orthorhombic YPt₂In₅ (Immm)
functional: r2SCAN
density of states at the Fermi level with spin-orbit coupling: 0.36 per eV per atom

ScMn6Sn6 (P6/mmm)
functional: r2SCAN
density of states at the Fermi level with spin-orbit coupling: 0.55 per eV per atom

monoclinic La₃Au₂Ge₄ (C2/m)
functional: r2SCAN
density of states at the Fermi level with spin-orbit coupling: 0.49 per eV per atom

TaNi2Te2Se (P21/m)
functional: r²SCAN+rVV10
density of states at the Fermi level with spin-orbit coupling: 0.36 per eV per atom

Hf5Fe4Zn (P4/mmm)
functional: r2SCAN
density of states at the Fermi level with spin-orbit coupling: 0.42 per eV per atom
cohesive energy with SOC: 5.17 eV per atom

Ba3Au4 (Cmcm)
functional: r2SCAN
density of states at the Fermi level with spin-orbit coupling: 0.60 per eV per atom

rhombohedral Rb₂Cu₃AcF₁₂ (R3̄m)
functional: r2SCAN
density of states at the Fermi level with spin-orbit coupling: 0.04 per eV per atom

monoclinic Y₂IrGe₂ (C2/m)
functional: r2SCAN
density of states at the Fermi level with spin-orbit coupling: 0.40 per eV per atom

LaAu4Zn9 (I4/mcm)
functional: r2SCAN
density of states at the Fermi level with spin-orbit coupling: 0.34 per eV per atom

tetragonal YUAsO (P4/nmm)
functional: r2SCAN
density of states at the Fermi level with spin-orbit coupling: 0.57 per eV per atom

cubic HfPdZnAl (F4̄3m)
functional: r2SCAN
density of states at the Fermi level with spin-orbit coupling: 0.31 per eV per atom

tetragonal La₂MgIr₃As₄ (P4̄m2)
functional: r2SCAN
density of states at the Fermi level with spin-orbit coupling: 0.35 per eV per atom

monoclinic Ca₃CuAu₃ (C2/m)
functional: r2SCAN
density of states at the Fermi level with spin-orbit coupling: 0.50 per eV per atom

HfCu12 (I4/mmm)
functional: r2SCAN
density of states at the Fermi level with spin-orbit coupling: 0.37 per eV per atom
cohesive energy with SOC: 4.05 eV per atom

monoclinic WNiPt₃ (C2/c)
functional: r2SCAN
density of states at the Fermi level with spin-orbit coupling: 0.79 per eV per atom
cohesive energy with SOC: 5.74 eV per atom

hexagonal Hf₃Ti₃Ge₂Si (P6̄2m)
functional: r2SCAN
density of states at the Fermi level with spin-orbit coupling: 0.47 per eV per atom